## RbSnClF₂ in No. 8, 119Sn Mössbauer spectrum
r²SCAN+rVV10 results
δ_IS (Sn, rel. to CaSnO₃ or SnO₂): 3.44 mm/s
ΔE_Q(Sn): 1.84 mm/s
electric field gradient V_zz at Sn: -21.8 ×10²¹ V/m²
quadrupole asymmetry parameter for tin: 0.30

## In₃SnBr₅ in No. 19, 119Sn Mössbauer spectrum
r²SCAN+rVV10 results
δ_IS (Sn, rel. to CaSnO₃ or SnO₂): 3.96 mm/s
ΔE_Q(Sn): 0.37 mm/s
electric field gradient V_zz at Sn: -4.22 ×10²¹ V/m²
quadrupole asymmetry parameter for tin: 0.64

## LiInSnCl₄ in No. 11, 119Sn Mössbauer spectrum
r²SCAN+rVV10 results
δ_IS (Sn, rel. to CaSnO₃ or SnO₂): 3.64 mm/s
ΔE_Q(Sn): 1.44 mm/s
electric field gradient V_zz at Sn: -17.4 ×10²¹ V/m²
quadrupole asymmetry parameter for tin: 0.14

## Rb2ZnSnSe4 in I-42m, 119Sn Mössbauer spectrum
r²SCAN+rVV10 results
δ_IS (Sn, rel. to CaSnO₃ or SnO₂): 1.55 mm/s
ΔE_Q(Sn): 0.34 mm/s
electric field gradient V_zz at Sn: -4.13 ×10²¹ V/m²
quadrupole asymmetry parameter for tin: 0.00

## MnRh₆Sn in No. 123, 119Sn Mössbauer spectrum
r2SCAN meta-GGA results
δ_IS (Sn, rel. to CaSnO₃ or SnO₂): 1.30 mm/s
ΔE_Q(Sn): -0.04 mm/s
electric field gradient V_zz at Sn: 0.38 ×10²¹ V/m²
quadrupole asymmetry parameter for tin: 0.95

## SnP₄O₁₁ in No. 14, 119Sn Mössbauer spectrum
r2SCAN meta-GGA results
δ_IS (Sn, rel. to CaSnO₃ or SnO₂): 4.55 mm/s
ΔE_Q(Sn): -0.68 mm/s
electric field gradient V_zz at Sn: 7.54 ×10²¹ V/m²
quadrupole asymmetry parameter for tin: 0.71

## HfTi2SnC in P4/mmm, 119Sn Mössbauer spectrum
r2SCAN meta-GGA results
δ_IS (Sn, rel. to CaSnO₃ or SnO₂): 1.50 mm/s
ΔE_Q(Sn): -0.46 mm/s
electric field gradient V_zz at Sn: 5.51 ×10²¹ V/m²
quadrupole asymmetry parameter for tin: 0.11

## Fe₃SnV₂(PO₄)₆ in No. 1, 119Sn Mössbauer spectrum
r2SCAN meta-GGA results
δ_IS (Sn, rel. to CaSnO₃ or SnO₂): -0.22 mm/s
ΔE_Q(Sn): -0.18 mm/s
electric field gradient V_zz at Sn: 2.09 ×10²¹ V/m²
quadrupole asymmetry parameter for tin: 0.62

## ordered Mg₂Sn₀.₅Si₀.₅ in No. 166, 119Sn Mössbauer spectrum
r2SCAN meta-GGA results
δ_IS (Sn, rel. to CaSnO₃ or SnO₂): 1.70 mm/s
ΔE_Q(Sn): -0.34 mm/s
electric field gradient V_zz at Sn: 4.05 ×10²¹ V/m²
quadrupole asymmetry parameter for tin: 0.00

## Li₂AuSn₂ in No. 141, 119Sn Mössbauer spectrum
r2SCAN meta-GGA results
δ_IS (Sn, rel. to CaSnO₃ or SnO₂): 2.00 mm/s
ΔE_Q(Sn): -0.78 mm/s
electric field gradient V_zz at Sn: 8.66 ×10²¹ V/m²
quadrupole asymmetry parameter for tin: 0.72

## SnNbS2 in P-6m2, 119Sn Mössbauer spectrum
r2SCAN meta-GGA results
δ_IS (Sn, rel. to CaSnO₃ or SnO₂): 3.38 mm/s
ΔE_Q(Sn): -2.61 mm/s
electric field gradient V_zz at Sn: 31.4 ×10²¹ V/m²
quadrupole asymmetry parameter for tin: 0.00

## Ac₃SnN in No. 221, 119Sn Mössbauer spectrum
r²SCAN+rVV10 results
δ_IS (Sn, rel. to CaSnO₃ or SnO₂): 1.79 mm/s
ΔE_Q(Sn): 0.00 mm/s

## Y₃Ga₂Sn₂ in No. 71, 119Sn Mössbauer spectrum
r2SCAN meta-GGA results
δ_IS (Sn, rel. to CaSnO₃ or SnO₂): 1.79 mm/s
ΔE_Q(Sn): 0.84 mm/s
electric field gradient V_zz at Sn: -9.97 ×10²¹ V/m²
quadrupole asymmetry parameter for tin: 0.29

## Rb₂Au₃Sn₂ in No. 14, 119Sn Mössbauer spectrum
r2SCAN meta-GGA results
δ_IS (Sn, rel. to CaSnO₃ or SnO₂): 1.88 mm/s
ΔE_Q(Sn): 1.18 mm/s
electric field gradient V_zz at Sn: -12.9 ×10²¹ V/m²
quadrupole asymmetry parameter for tin: 0.80

## TlSn₂Br₆ in No. 12, 119Sn Mössbauer spectrum
r²SCAN+rVV10 results
δ_IS (Sn, rel. to CaSnO₃ or SnO₂): 3.08 mm/s
ΔE_Q(Sn): 0.50 mm/s
electric field gradient V_zz at Sn: -5.88 ×10²¹ V/m²
quadrupole asymmetry parameter for tin: 0.39

## Y₆SnAs₂S₃ in No. 12, 119Sn Mössbauer spectrum
r2SCAN meta-GGA results
δ_IS (Sn, rel. to CaSnO₃ or SnO₂): 1.93 mm/s
ΔE_Q(Sn): -0.27 mm/s
electric field gradient V_zz at Sn: 3.19 ×10²¹ V/m²
quadrupole asymmetry parameter for tin: 0.44

## Au₂AlSn in No. 166, 119Sn Mössbauer spectrum
r2SCAN meta-GGA results
δ_IS (Sn, rel. to CaSnO₃ or SnO₂): 2.56 mm/s
ΔE_Q(Sn): 0.70 mm/s
electric field gradient V_zz at Sn: -8.50 ×10²¹ V/m²
quadrupole asymmetry parameter for tin: 0.00

## SrSnTeSe in No. 25, 119Sn Mössbauer spectrum
r²SCAN+rVV10 results
δ_IS (Sn, rel. to CaSnO₃ or SnO₂): 3.55 mm/s
ΔE_Q(Sn): 0.17 mm/s
electric field gradient V_zz at Sn: -1.87 ×10²¹ V/m²
quadrupole asymmetry parameter for tin: 0.85

## LiMgPdSn in No. 216, 119Sn Mössbauer spectrum
r2SCAN meta-GGA results
δ_IS (Sn, rel. to CaSnO₃ or SnO₂): 1.61 mm/s
ΔE_Q(Sn): 0.00 mm/s

## Y₂Rh₅Al₂Sn in No. 127, 119Sn Mössbauer spectrum
r2SCAN meta-GGA results
δ_IS (Sn, rel. to CaSnO₃ or SnO₂): 1.45 mm/s
ΔE_Q(Sn): -0.61 mm/s
electric field gradient V_zz at Sn: 7.35 ×10²¹ V/m²
quadrupole asymmetry parameter for tin: 0.00

## Ca₂CuSn in No. 123, 119Sn Mössbauer spectrum
r2SCAN meta-GGA results
δ_IS (Sn, rel. to CaSnO₃ or SnO₂): 2.19 mm/s
ΔE_Q(Sn): 1.68 mm/s
electric field gradient V_zz at Sn: -20.3 ×10²¹ V/m²
quadrupole asymmetry parameter for tin: 0.00

## SnP2O7 in Pa-3, 119Sn Mössbauer spectrum
r2SCAN meta-GGA results
δ_IS (Sn, rel. to CaSnO₃ or SnO₂): -0.56 mm/s
ΔE_Q(Sn): 0.11 mm/s
electric field gradient V_zz at Sn: -1.33 ×10²¹ V/m²
quadrupole asymmetry parameter for tin: 0.00

## Pt9In2Sn in P4/mmm, 119Sn Mössbauer spectrum
r2SCAN meta-GGA results
δ_IS (Sn, rel. to CaSnO₃ or SnO₂): 1.46 mm/s
ΔE_Q(Sn): -0.01 mm/s

## Y₃IrPt₂In₂Sn in No. 38, 119Sn Mössbauer spectrum
r2SCAN meta-GGA results
δ_IS (Sn, rel. to CaSnO₃ or SnO₂): 1.64 mm/s
ΔE_Q(Sn): 0.16 mm/s
electric field gradient V_zz at Sn: -1.97 ×10²¹ V/m²
quadrupole asymmetry parameter for tin: 0.21

## Pb₃SnBr₆Cl₂ in No. 12, 119Sn Mössbauer spectrum
r²SCAN+rVV10 results
δ_IS (Sn, rel. to CaSnO₃ or SnO₂): 4.24 mm/s
ΔE_Q(Sn): -0.11 mm/s
electric field gradient V_zz at Sn: 1.29 ×10²¹ V/m²
quadrupole asymmetry parameter for tin: 0.49

## Hf₄Fe₂In₃Sn₂ in No. 10, 119Sn Mössbauer spectrum
r2SCAN meta-GGA results
δ_IS (Sn, rel. to CaSnO₃ or SnO₂): 1.86 mm/s
ΔE_Q(Sn): 1.21 mm/s
electric field gradient V_zz at Sn: -14.5 ×10²¹ V/m²
quadrupole asymmetry parameter for tin: 0.17

## U2Rh2Sn in P4/mbm, 119Sn Mössbauer spectrum
r2SCAN meta-GGA results
δ_IS (Sn, rel. to CaSnO₃ or SnO₂): 1.83 mm/s
ΔE_Q(Sn): -0.54 mm/s
electric field gradient V_zz at Sn: 6.54 ×10²¹ V/m²
quadrupole asymmetry parameter for tin: 0.00

## SrRhPdSnSb in No. 129, 119Sn Mössbauer spectrum
r2SCAN meta-GGA results
δ_IS (Sn, rel. to CaSnO₃ or SnO₂): 1.84 mm/s
ΔE_Q(Sn): 1.23 mm/s
electric field gradient V_zz at Sn: -14.8 ×10²¹ V/m²
quadrupole asymmetry parameter for tin: 0.00

## TiCoRhSn in F-43m, 119Sn Mössbauer spectrum
r2SCAN meta-GGA results
δ_IS (Sn, rel. to CaSnO₃ or SnO₂): 1.18 mm/s
ΔE_Q(Sn): 0.00 mm/s

## Mg8IrSn2 in Immm, 119Sn Mössbauer spectrum
r2SCAN meta-GGA results
δ_IS (Sn, rel. to CaSnO₃ or SnO₂): 1.95 mm/s
ΔE_Q(Sn): -0.28 mm/s
electric field gradient V_zz at Sn: 3.05 ×10²¹ V/m²
quadrupole asymmetry parameter for tin: 0.84

## PtSnS in No. 29, 119Sn Mössbauer spectrum
r2SCAN meta-GGA results
δ_IS (Sn, rel. to CaSnO₃ or SnO₂): 1.86 mm/s
ΔE_Q(Sn): -1.69 mm/s
electric field gradient V_zz at Sn: 20.3 ×10²¹ V/m²
quadrupole asymmetry parameter for tin: 0.03

## LiBaPt₂Sn₂ in No. 164, 119Sn Mössbauer spectrum
r2SCAN meta-GGA results
δ_IS (Sn, rel. to CaSnO₃ or SnO₂): 1.82 mm/s
ΔE_Q(Sn): -0.72 mm/s
electric field gradient V_zz at Sn: 8.67 ×10²¹ V/m²
quadrupole asymmetry parameter for tin: 0.00